Computed values

Task: estimate the hybrid DFT (HSE06) result for ZrRhIn (space group Amm2).
Answer: DOS within ~0.4 eV of EF 0.585 states/eV per atom

Q: What does DFT-LDA give for Pd5Sn (space group R32)?
A: The DOS within ~0.4 eV of EF is 0.797 states/eV per atom.

Task: estimate the DFT (PBEsol) result for Ru substituting for Rh in RhPd2 (space group I4/mmm) (1 in 9).
Answer: DOS within ~0.4 eV of EF 1.643 states/eV per atom, spin polarisation of the electronic states near the Fermi level -0.94 % and maximum site-projected spin moment 0.742 Bohr magnetons

Q: What does DFT (r2SCAN) give for a neutral native silver interstitial in Ag7Sn (space group Fm-3m) (32 atoms/cell) (remark: doubtful)?
A: The DOS within ~0.4 eV of EF is 0.284 states/eV per atom.

Q: What does BEEF-vdW give for a neutral tellurium-on-cobalt antisite defect in CoTeBr (space group Pmmn) (24 atoms/cell)?
A: The DOS within ~0.4 eV of EF is 0.537 states/eV per atom, the total magnetization of the cell is 0.065 Bohr magnetons and the maximum site-projected spin moment is 0.054 Bohr magnetons.

Q: What does hybrid DFT (HSE06) give for a neutral Ga-on-Ir antisite in BaIrGa6 (space group P4/mmm) (32-atom cell)?
A: The DOS within ~0.4 eV of EF is 0.286 states/eV per atom.

Q: What does r2SCAN+SOC give for a silicon-on-aluminum substitution (site 2 of 6) in AgCu3Al6 (space group P3m1) (1 of 18 replaced)?
A: The DOS within ~0.4 eV of EF is 0.262 states/eV per atom.

Task: estimate the TM result for a cobalt-on-platinum substitution (12-fold site) in Sc2Pt3CuSi4 (space group P-4m2) (1 of 12 replaced).
Answer: DOS within ~0.4 eV of EF 0.481 states/eV per atom